* (11-20) Ba₂Pt₆AlP surface (No. 166), film thickness 9.8 Å: r²SCAN surface energy per unit area 1.11 J/m²
* (100) Zr₄PtGa surface (No. 97), film thickness 6.7 Å: HSE WF 3.25 eV
* ordered NbAs₀.₅P₀.₅ (No. 8), Hf at the Nb position (site 3 of 6), 8.33% Hf doping: r²SCAN cell length a 12.15 angstrom, lattice parameter b 3.400 angstrom, cell parameter along the c axis 10.23 angstrom, mean distance between the dopant and its 6 nearest neighbours 2.632 angstrom, relative variation of the volume per atom 0.978 %
* (100) trirutile WV₂O₆ surface, film thickness 9.3 Å: HSE12s (remark: doubtful: the result may owe much to the strain of another method's geometry) calculated bandgap 1.07 eV
* (100) ScAlGe surface (No. 12), film thickness 8.2 Å: r²SCAN WF 3.24 eV
* Sr2TiRuO6 (Fm-3m), neutral Sr vacancy, 40-atom cell, from the pure elements: r2SCAN+D3(BJ)-ATM (remark: doubtful: it includes the strain energy of another functional's geometry) defect formation enthalpy ΔHf 6.62 eV
* TiWPt₂Si₄ (No. 123), Ta at the Ti position, 1/4 substitution: GGA-PBEsol ΔE_sub 0.79 eV
* (110) VMnRuCo surface (No. 216), film thickness 8.2 Å: optB86b-vdW (remark: doubtful) WF 4.93 eV